DFT results

NbMo2WSe8 (Pmm2), -1.5% (010) biaxial strain by optB88-vdW → DOS within ~0.4 eV of EF 0.341 states/eV per atom
HfTi2VO8 (Pmmm) by GGA-PBEsol → DOS within ~0.4 eV of EF 0.236 states/eV per atom, near-EF spin polarization 92.85 %, largest on-site spin moment 0.996 Bohr magnetons
CdSnO2 (Pm) by DFT-LDA → DOS within ~0.4 eV of EF 0.070 states/eV per atom
MgAuP (Pnma) by r2SCAN meta-GGA → DOS within ~0.4 eV of EF 0.133 states/eV per atom